DFT results

Task: estimate the HSE06 hybrid DFT result for oxygen vacancy near the Al2O3/Ge(001) interface (6.0 Å into the amorphous Al2O3 from interface 1, the upper (001) face of Ge against Al2O3, total charge +1, reaction: H in the O vacancy → the vacancy + H on a nearby anion) (remark: one path at one site in one model; an end point may not be fully relaxed; the path dips below its start; the path dips below its end; not checked against measurements).
Answer: reaction energy (final less initial state) 2.01 eV